According to HSE06 + transition-state theory with a kT/h prefactor, an O vacancy near the SiO2/4H-SiC interface on the polar basal-plane faces (2.6 Å into the amorphous SiO2 from interface 2, the C face, (000-1), of 4H-SiC against SiO2, total charge 0, reaction: Si-Si + H2 → Si-H + H-Si) (remark: one path at one site in one model; not checked against measurements) has a log10 of the zero-point-corrected forward rate per second (at 125 °C) of -13.4, a log10 of the zero-point-corrected forward rate per second (at 400 °C) of -2.4, a log10 of the zero-point-corrected reverse rate per second (at 125 °C) of -29.6 and a log10 of the zero-point-corrected reverse rate per second (at 400 °C) of -12.0.